Simulation summary

* Ta₄Nb₂Mo [Cmmm]: RPA@r²SCAN ΔE_mix vs. P6/mmm Ta₄Nb₃ and P6/mmm Ta₄Mo₃ -0.136 meV/atom